amorphous SiO2 surface bearing 4.1 OH groups per nm², reaction [CH3O3S]* + MoCl5 → Cl* + [CH3O3S]MoCl4 at a full inhibitor layer of methanesulfonic acid (bound by MeSO3H + OH* → CH3SO3* + H2O; 3.4 per nm²), less one molecule per cell,, in-plane cell area 1.45 nm², pressure of the gas 10 Pa by transition-state theory on rev-vdW-DF2//r2SCAN+rVV10 (remark: not checked against measurements; a higher saddle may lie on the way; from a constrained structure, not a true saddle; one patch of a glass that a learned potential made; the slab has a lower form; with estimated vibrations) => Arrhenius activation energy of the reaction from the adsorbed state (400 °C) 1.31 eV, log10 of the rate constant of the reaction from the adsorbed state in s⁻¹ (400 °C) 3.4, log10 of the reverse rate constant in s⁻¹ (400 °C) 7.7, log10 of the reaction probability per collision (400 °C) -9.0